When an In atom (bonded to 6 O; 3.09 Å from the defect) at interstitial H (charge +1; as a hydroxyl; nearest metals In at 2.5 Å, In at 2.7 Å, In at 2.8 Å, In at 2.8 Å and In at 2.9 Å) in non-crystalline In-Zn oxide of metal composition In:Zn = 5:1 is calculated with HSE06 on r²SCAN geometries (remark: such values missed their lab check, which had only other elements; a learned potential made the glass), the nuclear quadrupole interaction constant C_Q(¹¹⁵In) is -188 MHz.
We ran r²SCAN+rVV10 on the reaction O-In(acac)2* + H2O → O-In(OH)(acac)* + Hacac (co-reactant's ligand exchange; following O-H* + In(acac)3 → O-In(acac)2* + Hacac; the grafted In is bonded to two O of the surface) on a-InGaZnO4 with 6.9 OH/nm² (1.16 nm² surface cell) (remark: this method missed its lab check on barriers; a higher saddle may lie on the way; one patch of a glass that a learned potential made) and found that its activation barrier from the adsorbed state is 1.05 eV, its apparent barrier referenced to separated reactants is 0.10 eV, its reverse activation energy from an intermediate is 0.10 eV and its effective energy barrier including the desorption step (largest climb from any state to any later state) is 2.25 eV.
When WF6* on β-Ga2O3(010) fluorinated with 2.9 on-top and 8.7 bridging F per nm² (associative (non-dissociative) adsorption at 0.73 nm⁻²) is calculated with rev-vdW-DF2//r²SCAN+rVV10 (remark: not checked against measurements; the surface is metastable, as it has a lower form), the ΔE_ads (negative means binding) is -0.54 eV.
When the reaction [C4H12NSi]* + CoCp(CO)2 → [C4H12NSi]Co(C5H5)(CO)* + CO (CoCp(CO)2 = dicarbonyl(cyclopentadienyl)cobalt) at a full inhibitor layer of bis(dimethylamino)dimethylsilane (bound by SiMe2(NMe2)2 + H* → SiC4H12N* + C2H7N; 0.7 per nm²) on amorphous SiO2 with a methylated surface, used as a model of SiOCH, having 2.8 Si-CH3 and 1.4 OH per square nanometer (cell footprint 1.45 nm², gas pressure set to 10 Pa) is calculated with transition-state theory on r²SCAN+rVV10 (remark: not checked against measurements; one patch of a glass that a learned potential made; the slab may have a lower form; with estimated vibrations), the log10 of the site-normalized net reaction rate in s⁻¹ at 150 °C, with competing channels neglected is -15.4, the log10 of the site-normalized net reaction rate in s⁻¹ at 250 °C, with competing channels neglected is -12.7 and the log10 of the site-normalized net reaction rate in s⁻¹ at 350 °C, with competing channels neglected is -10.8.
We ran r²SCAN+rVV10 on t-HfO2:Er (P42/nmc) with 6.25% Er on the cation sublattice and 1.56% charge-compensating V_O on the O sublattice (epitaxially strained to the (111) plane of the polar phase at 0% biaxial strain, in its own lowest-energy orientation, single Hf30Er2O63 SQS) (remark: the tetragonal cell is distorted, and is tetragonal only on average) and found that its crystallographic density is 10.442 g/cm³ and its effective polar phonon wavenumber is 234 cm⁻¹.
When CO adsorbed on the Al-terminated RuAl(100) surface pre-covered by 5.6 I nm⁻² (surface cell area 1.07 nm²) is calculated with rev-vdW-DF2 (remark: the surface itself rearranges), the nearest surface Ru distance from adsorbate C is 1.85 Å and the C-O bond length of the adsorbed species is 1.18 Å.
When a free-standing (11-20) film of 16 cation layers cut from wurtzite (P63mc) GaN (bare) is calculated with r²SCAN+rVV10 (remark: not checked against measurements), the average cation Bader charge in cation layer 7 from the surface (averaged over both surfaces) is 1.62 e and the average cation Bader charge in cation layer 8 from the surface (averaged over both surfaces) is 1.62 e.
We ran RPBE on hafnium dioxide (P21/c, no. 14) (baddeleyite form with β = 100° and a < b < c, compressive strain applied along [100], remaining strain components free to relax) and found that its true compressive stress at 0.8% compression is 1.87 GPa, its true compressive stress at 2% compression is 4.59 GPa, its true compressive stress at 4% compression is 8.81 GPa, its true compressive stress at 6% compression is 12.4 GPa, its true compressive stress at 8% compression is 15.4 GPa and its true compressive stress at 10% compression is 17.3 GPa.
We ran HSE06 on r²SCAN+rVV10 geometries on 2H-WS2:Nb (P63/mmc, [Nb] = 5.7×10²⁰ cm⁻³, 3.12% of W sites) (layered bulk crystal, periodic neutral dopants, pristine r2SCAN+rVV10 cell, no SOC) (remark: not checked against measurements) and found that its valence band maximum minus Fermi energy for the pristine crystal with an equal number of holes in the rigid-band picture is 0.382 eV and its DOS(EF) of the pristine host under equivalent rigid-band hole doping is 2.5e+21 per eV per cm³.
We ran rev-vdW-DF2 on the reaction SiCl3F* → SiCl3* + F* on Si-terminated PtSi(011) (axes b < a < c) (remark: not checked against measurements) and found that its reaction energy for separately adsorbed reactants and products is -1.28 eV.
When a C atom (in C2H6N; bonded to 3 H and N; 1.5 Å above the adsorbate-free surface's top heavy atom) of the adsorbed product of the step SiMe3(NMe2) → SiMe3* + NMe2* on clean monoclinic ZrO2(-111) surface (adsorbed at an areal density of 0.75/nm²) is calculated with PBEsol ΔSCF on r²SCAN+rVV10 geometries (remark: not checked against measurements; the product may have lower forms), the ΔEB(C 1s) relative to C bound to one N and 3 H in gaseous (CH3)3SiN(CH3)2 is -1.19 eV.
We ran ωB97X-D3(BJ) on the gas-phase oxidative addition Co(CH2CHCH2)(CO)2 + H2 → CoH2(CH2CHCH2)(CO)2 and found that its Hirshfeld stockholder charge of the first reactant's cobalt atom is -0.01 e, its d(H–H) of the reacting bond in the second reactant is 0.76 Å and its Mayer bond order (MBO) of the second reactant's reacting H–H bond is 1.00.